DFT results

## Zr2NbPd (space group P4/mmm)
MACE-MPA-0 (machine-learned potential) results
compression modulus: 125 GPa

## NbWRuC₃ (space group Amm2, no. 38)
PET-MAD-S 1.6 (machine-learned potential) results
compression modulus: 271 GPa

## ordered InP₀.₂₅As₀.₇₅ (space group P4̄m2, no. 115)
PET-OMAD-S (machine-learned potential) results
compression modulus: 56 GPa

## LiZnSn (space group F4̄3m, no. 216)
DFT-PBEsol results
compression modulus: 43 GPa

## In₃GaS₄Te₂ (space group P1, no. 1)
DFT-HSE06 results
compression modulus: 21 GPa

## Ir₃Ga₂Al (space group P4/mmm, no. 123)
PET-OMAD-S (machine-learned potential) results
compression modulus: 224 GPa

## LaPd₂In (space group R3̄m, no. 166)
HISS results
compression modulus: 81 GPa

## TaSiP (space group P4/nmm, no. 129)
PET-MAD-S 1.6 (machine-learned potential) results
compression modulus: 173 GPa

## CdGa2Se2 (space group R-3m)
PET-OMat-S (machine-learned potential) results
compression modulus: 13 GPa

## K₃ZnF₆ (space group P1̄, no. 2)
PET-MAD-S 1.6 (machine-learned potential) results
compression modulus: 41 GPa

## WPt₂Cu (space group P4/mmm, no. 123)
DFT (LDA) results
compression modulus: 281 GPa

## Sc₂TiZn (space group P4/mmm, no. 123)
DFT-HSE06 results
compression modulus: 79 GPa

## CsRbLiAlH₆ (space group P3m1, no. 156)
PET-MAD-S 1.6 (machine-learned potential) results
compression modulus: 17 GPa

## SrLaAg₂Sb₂ (space group P3̄m1, no. 164)
PET-MAD-S 1.6 (machine-learned potential) results
compression modulus: 48 GPa

## SnIrF₆ (space group R3̄, no. 148)
DFT-PBEsol results
compression modulus: 18 GPa

## SrLiSb (space group P-6m2)
DFT-PBEsol results
compression modulus: 34 GPa